Simulation summary

With HSE06, we obtain for a neutral molybdenum-on-tantalum antisite in Mo₂TaTi₂ (space group R3̄m, No. 166) (35-atom host supercell) an electronic density of states near the Fermi level (within about 0.4 eV) of 0.801 states/eV per atom.

Calculations on a potassium-on-barium substitution (next to 3 Ba, 12 Mg and 1 Sr) in ordered Ba₀.₇₅Sr₀.₂₅Mg₂ (space group P3m1, No. 156) (1/9 substitution) with PBEsol yield an electronic density of states near the Fermi level (within about 0.4 eV) of 0.800 states/eV per atom.

With BEEF-vdW, we obtain for a neutral Ti-on-Sc antisite (site 3 of 5) in Sc12TiIn3 (space group P4/mmm) (32-atom cell) an electronic density of states near the Fermi level (within about 0.4 eV) of 1.476 states/eV per atom.

With PBEsol, we obtain for the neutral aluminum vacancy (next to 8 Al and 4 Ti) in HfGa2-type Al₂Ti (24-atom host supercell) an electronic density of states near the Fermi level (within about 0.4 eV) of 0.513 states/eV per atom.

Calculations on KLaFe2O6 (space group P4/mmm) with HSE06 yield an electronic density of states near the Fermi level (within about 0.4 eV) of 0.084 states/eV per atom, an electron spin polarization in an energy window around E_F of 99.65 % and a largest single-site spin moment (m_max) of 3.611 μ_B.

With HSE06, we obtain for a titanium-on-aluminum substitution in B8 aluminum monophosphide (1/18 substitution) an electronic density of states near the Fermi level (within about 0.4 eV) of 0.080 states/eV per atom.

Calculations on Ag2Zn5Al (space group I4/mmm) with r²SCAN+SOC yield an electronic density of states near the Fermi level (within about 0.4 eV) of 0.277 states/eV per atom.

Calculations on Mg5Zn2In (space group Fmmm) with N12 yield an electronic density of states near the Fermi level (within about 0.4 eV) of 0.377 states/eV per atom.